{"compound": "amorphous In-Ga-Zn oxide (In:Ga:Zn = 2:3:1)", "system": "O atom (neighbours Ga at 1.91 Å (which has 4 O), Zn at 2.08 Å (4 O), In at 2.25 Å (5 O), In at 2.31 Å (5 O); 2.26 Å from the defect) at an O vacancy (charge +2; the missing O was bonded to 1 In and 2 Ga; nearest metals In at 2.2 Å, Ga at 2.2 Å, Ga at 2.3 Å, In at 3.4 Å and Zn at 3.4 Å), 1 eV broadening, energy scale calibrated to ZnO's measured peak", "method": "r²SCAN with half a core hole", "remark": "such values missed their lab check; a learned potential made the glass", "onset of the O K-edge absorption (where the cross-section reaches 0.25 Mb) [eV]": 531.68, "centroid of the O K-edge absorption (over 528 to 548 eV) [eV]": 538.42, "peak energy of the O K-edge absorption (1st of 3 peaks) [eV]": 534.9, "peak energy of the O K-edge absorption (2nd of 3 peaks) [eV]": 538.4, "peak energy of the O K-edge absorption (3rd of 3 peaks) [eV]": 547.4}
{"compound": "amorphous In-Zn oxide (In:Zn = 5:1)", "system": "O atom (neighbours In at 2.07 Å (which has 5 O), In at 2.07 Å (6 O), In at 2.26 Å (6 O), In at 2.48 Å (6 O); 2.74 Å from the defect) at an O vacancy (charge +2; the missing O was bonded to 1 In and 2 Zn; nearest metals In at 2.2 Å, Zn at 2.3 Å, Zn at 2.5 Å, In at 3.2 Å and In at 3.7 Å), 1 eV broadening, energy scale calibrated to ZnO's measured peak", "method": "r²SCAN with a full core hole", "remark": "such values missed their lab check; a learned potential made the glass", "onset of the O K-edge absorption (where the cross-section reaches 0.25 Mb) [eV]": 530.79, "centroid of the O K-edge absorption (over 528 to 548 eV) [eV]": 538.35, "peak energy of the O K-edge absorption (1st of 3 peaks) [eV]": 533.6, "peak energy of the O K-edge absorption (2nd of 3 peaks) [eV]": 540.0, "peak energy of the O K-edge absorption (3rd of 3 peaks) [eV]": 546.6}
{"compound": "amorphous indium zinc oxide with an atomic In:Zn ratio of 2:1", "system": "O atom (of a hydroxyl; neighbours Zn at 2.05 Å (which has 5 O), In at 2.20 Å (6 O); H at 0.969 Å; 0.97 Å from the defect) at interstitial H (charge +1; as a hydroxyl; nearest metals Zn at 2.4 Å, In at 2.6 Å, In at 2.8 Å, In at 2.8 Å and In at 3.4 Å), 1 eV broadening applied, energy calibrant: measured ZnO peak", "method": "r²SCAN with half a core hole", "remark": "such values missed their lab check; a learned potential made the glass; includes a lasting rearrangement of the glass", "onset of the O K-edge absorption (where the cross-section reaches 0.25 Mb) [eV]": 532.65, "centroid of the O K-edge absorption (over 528 to 548 eV) [eV]": 539.60, "peak energy of the O K-edge absorption (1st of 3 peaks) [eV]": 535.4, "peak energy of the O K-edge absorption (2nd of 3 peaks) [eV]": 537.9, "peak energy of the O K-edge absorption (3rd of 3 peaks) [eV]": 540.2}
{"compound": "amorphous indium zinc oxide with an atomic In:Zn ratio of 1:2", "system": "O atom (neighbours Zn at 1.94 Å (which has 4 O), In at 2.10 Å (5 O), Zn at 2.15 Å (4 O), Zn at 2.18 Å (5 O), Zn at 2.26 Å (5 O)), no defects, quench #5, broadening = 1 eV, energy calibrated to expt. ZnO peak", "method": "r²SCAN with a full core hole", "remark": "such values missed their lab check; a learned potential made the glass", "onset of the O K-edge absorption (where the cross-section reaches 0.25 Mb) [eV]": 531.85, "centroid of the O K-edge absorption (over 528 to 548 eV) [eV]": 538.59, "peak energy of the O K-edge absorption (1st of 3 peaks) [eV]": 534.4, "peak energy of the O K-edge absorption (2nd of 3 peaks) [eV]": 537.7, "peak energy of the O K-edge absorption (3rd of 3 peaks) [eV]": 540.1}
{"compound": "a-InGaZnO4 at a low density of 4.75 g/cm³", "system": "O atom (of a hydroxyl; neighbours Ga at 2.04 Å (which has 5 O), In at 2.26 Å (5 O), In at 2.42 Å (6 O); H at 0.976 Å; 0.98 Å from the defect) at interstitial H (charge +1; as a hydroxyl; nearest metals Ga at 2.5 Å, In at 2.8 Å, In at 2.9 Å, In at 3.0 Å and In at 3.0 Å), 1 eV broadening applied, energy calibrant: measured ZnO peak", "method": "r²SCAN with half a core hole", "remark": "such values missed their lab check; a learned potential made the glass; includes a lasting rearrangement of the glass", "onset of the O K-edge absorption (where the cross-section reaches 0.25 Mb) [eV]": 533.94, "centroid of the O K-edge absorption (over 528 to 548 eV) [eV]": 540.21, "peak energy of the O K-edge absorption (1st of 2 peaks) [eV]": 538.1, "peak energy of the O K-edge absorption (2nd of 2 peaks) [eV]": 545.0}
{"compound": "amorphous gallium zinc oxide with an atomic Ga:Zn ratio of 5:1", "system": "O atom (neighbours Ga at 1.82 Å (which has 4 O), Ga at 1.84 Å (4 O), Ga at 1.98 Å (5 O)), no defects, quench #1, broadening = 1 eV, energy calibrated to expt. ZnO peak", "method": "r²SCAN with half a core hole", "remark": "such values missed their lab check; a learned potential made the glass", "onset of the O K-edge absorption (where the cross-section reaches 0.25 Mb) [eV]": 532.86, "centroid of the O K-edge absorption (over 528 to 548 eV) [eV]": 539.59, "peak energy of the O K-edge absorption (1st of 3 peaks) [eV]": 534.4, "peak energy of the O K-edge absorption (2nd of 3 peaks) [eV]": 537.6, "peak energy of the O K-edge absorption (3rd of 3 peaks) [eV]": 541.1}
{"compound": "a-In–Ga–Zn–O with cation ratio In:Ga:Zn = 1:2:1", "system": "O atom (neighbours Ga at 1.82 Å (which has 4 O), In at 2.11 Å (5 O), In at 2.18 Å (5 O); 3.09 Å from the defect) at an O vacancy (charge 0; the missing O was bonded to 2 In and 1 Ga; nearest metals Zn at 1.5 Å, Ga at 1.8 Å, In at 2.2 Å, In at 2.4 Å and In at 3.7 Å), 1 eV broadening applied, energy calibrant: measured ZnO peak", "method": "r²SCAN with a full core hole", "remark": "such values missed their lab check; a learned potential made the glass", "onset of the O K-edge absorption (where the cross-section reaches 0.25 Mb) [eV]": 531.89, "centroid of the O K-edge absorption (over 528 to 548 eV) [eV]": 538.11, "peak energy of the O K-edge absorption (1st of 2 peaks) [eV]": 533.2, "peak energy of the O K-edge absorption (2nd of 2 peaks) [eV]": 536.5}
{"compound": "amorphous gallium zinc oxide with an atomic Ga:Zn ratio of 1:2", "system": "O atom (neighbours Ga at 1.86 Å (which has 4 O), Ga at 1.91 Å (5 O), Zn at 1.94 Å (4 O)), no defects, quench #6, broadening = 1 eV, energy calibrated to expt. ZnO peak", "method": "r²SCAN with a full core hole", "remark": "such values missed their lab check; a learned potential made the glass", "onset of the O K-edge absorption (where the cross-section reaches 0.25 Mb) [eV]": 532.65, "centroid of the O K-edge absorption (over 528 to 548 eV) [eV]": 538.66, "peak energy of the O K-edge absorption (1st of 2 peaks) [eV]": 534.9, "peak energy of the O K-edge absorption (2nd of 2 peaks) [eV]": 537.0}
{"compound": "amorphous Ga-Zn oxide (Ga:Zn = 1:5)", "system": "mean spectrum of 8 random O atoms, defect-free, quenched sample 5, 1 eV broadening, energy scale calibrated to ZnO's measured peak", "method": "r²SCAN with a full core hole", "remark": "such values missed their lab check; a learned potential made the glass", "onset of the O K-edge absorption (where the cross-section reaches 0.25 Mb) [eV]": 532.28, "centroid of the O K-edge absorption (over 528 to 548 eV) [eV]": 538.65, "peak energy of the O K-edge absorption (1st of 2 peaks) [eV]": 535.3, "peak energy of the O K-edge absorption (2nd of 2 peaks) [eV]": 537.5}
{"compound": "a-In–Ga–Zn–O with cation ratio In:Ga:Zn = 4:2:3", "system": "O atom (neighbours Ga at 1.88 Å (which has 5 O), In at 2.08 Å (6 O), In at 2.22 Å (6 O)), no defects, quench #5, broadening = 1 eV, energy calibrated to expt. ZnO peak", "method": "r²SCAN with a full core hole", "remark": "such values missed their lab check; a learned potential made the glass", "onset of the O K-edge absorption (where the cross-section reaches 0.25 Mb) [eV]": 531.55, "centroid of the O K-edge absorption (over 528 to 548 eV) [eV]": 538.34, "peak energy of the O K-edge absorption (1st of 3 peaks) [eV]": 533.5, "peak energy of the O K-edge absorption (2nd of 3 peaks) [eV]": 538.7, "peak energy of the O K-edge absorption (3rd of 3 peaks) [eV]": 542.8}
{"compound": "a-In–Ga–Zn–O with cation ratio In:Ga:Zn = 1:1:2", "system": "O atom (of a hydroxyl; neighbours Ga at 1.87 Å (which has 4 O), In at 2.16 Å (5 O); H at 1.006 Å; 1.01 Å from the defect) at interstitial H (charge +1; as a hydroxyl; nearest metals Ga at 2.5 Å, Zn at 2.6 Å, Ga at 2.7 Å, In at 2.7 Å and In at 2.8 Å), 1 eV broadening applied, energy calibrant: measured ZnO peak", "method": "r²SCAN with half a core hole", "remark": "such values missed their lab check; a learned potential made the glass; includes a lasting rearrangement of the glass", "onset of the O K-edge absorption (where the cross-section reaches 0.25 Mb) [eV]": 533.14, "centroid of the O K-edge absorption (over 528 to 548 eV) [eV]": 540.50, "peak energy of the O K-edge absorption (1st of 3 peaks) [eV]": 536.6, "peak energy of the O K-edge absorption (2nd of 3 peaks) [eV]": 538.2, "peak energy of the O K-edge absorption (3rd of 3 peaks) [eV]": 541.3}
{"compound": "amorphous indium gallium oxide with an atomic In:Ga ratio of 1:5", "system": "O atom (neighbours Ga at 1.88 Å (which has 4 O), Ga at 1.98 Å (6 O), Ga at 2.00 Å (5 O), Ga at 2.30 Å (5 O)), no defects, quench #1, broadening = 1 eV, energy calibrated to expt. ZnO peak", "method": "LAK with a full core hole on r²SCAN geometries", "remark": "such values missed their lab check; a learned potential made the glass", "onset of the O K-edge absorption (where the cross-section reaches 0.25 Mb) [eV]": 532.87, "centroid of the O K-edge absorption (over 528 to 548 eV) [eV]": 538.51, "peak energy of the O K-edge absorption (1st of 3 peaks) [eV]": 535.3, "peak energy of the O K-edge absorption (2nd of 3 peaks) [eV]": 537.7, "peak energy of the O K-edge absorption (3rd of 3 peaks) [eV]": 539.7}